Calculated properties

## Sc4As3Se (No. 65), tellurium dopant on a selenium site (TeSe), 1 in 4
PET-OMat-S (machine-learned potential) results
energy of substitution: 1.2 eV

## RuPd2NiGe2 (P42/nmc), (001) surface, 6.4 Å film
HSE06 results
remark: doubtful
density of states within about 0.2 eV of the Fermi energy: 0.626 states/eV per atom